Task: estimate the PET-MAD-S 1.6+D3(BJ) (machine-learned potential) result for corundum-type In2O3 (space group R-3c, no. 167) (-4.5% uniaxial strain along [1-100]).
Answer: strain-induced change in total energy 16.86 meV/atom and uniaxial stress σ (positive in tension) -9.364 GPa

Q: What does PBEsol+DMFT give for V11Co (space group Immm, no. 71)?
A: The maximum dynamically screened moment of a d shell in the paramagnetic state is 0.278 μ_B, the maximum short-time (τ = 0) d-shell moment is 1.909 μ_B and the quasiparticle mass enhancement is 1.313.

Q: What does GGA-PBEsol give for HfTaMoS6 (space group R3)?
A: The DOS within ~0.2 eV of EF is 0.833 states/eV per atom and the maximum local spin moment is 0.000 μ_B.

Q: What does CHGNet 0.3.0 (machine-learned potential) give for Li2CuSbS4 (space group Pc, no. 7) (+2% biaxial strain in the (001) plane)?
A: The strain-induced change in total energy is 1.696 meV/atom and the average in-plane stress (σxx + σyy)/2 (tensile > 0) is 0.665 GPa.

Task: estimate the SevenNet-l3i5 (machine-learned potential) result for CaBi2HfO6 (space group P-6m2, no. 187).
Answer: volume 16 Å^3/atom

Q: What does GGA-PBEsol give for Pd6Cd (space group R-3) (remark: doubtful: the cell is unstable against strain in DFT)?
A: The c11 is 280.0 GPa, the c12 is 154.0 GPa, the c13 is 103.2 GPa, the c33 is 308.7 GPa and the c44 is 17.65 GPa.

Task: estimate the r²SCAN result for Pt3AuSn8 (space group R-3, no. 148).
Answer: volume 24 Å^3/atom

Q: What does PET-OMat-S (machine-learned potential) give for HfRuSi (space group Pnma)?
A: The E_f is -0.9 eV atom⁻¹.

Task: estimate the TPSS result for TiNi6Bi (space group P4/mmm).
Answer: DOS within ~0.2 eV of EF 0.535 states/eV per atom

Q: What does r²SCAN give for TaNb2W5 (space group Amm2, no. 38)?
A: The volume is 17 Å^3/atom.

Task: estimate the HSE result for ordered BaSn0.75Ge2.25 (space group Cm, no. 8) (-0.8% uniaxial strain along [001]).
Answer: theoretical bandgap 0.0 eV

Task: estimate the r²SCAN result for Cs3BiO4 (space group Imm2) (remark: doubtful).
Answer: hole effective mass (harmonic mean over directions) 6.115 m_0

Q: What does LDA give for PbGe10C3 (space group Imm2) (remark: doubtful)?
A: The DOS within ~0.4 eV of EF is 0.245 states/eV per atom.

Q: What does HSE06+BSE give for N3Br (space group Cmc2_1, no. 36) (at 4 GPa)?
A: The lowest direct exciton binding energy is 1.675 eV.

Q: What does GGA-PBEsol give for Mg2Zn2TeS3 (space group Cm, no. 8) (remark: doubtful)?
A: The hole effective mass (harmonic mean over directions) is 0.427 m_0.

Task: estimate the r2SCAN-L result for ScCuGe (space group P63/mmc).
Answer: DOS within ~0.2 eV of EF 0.385 states/eV per atom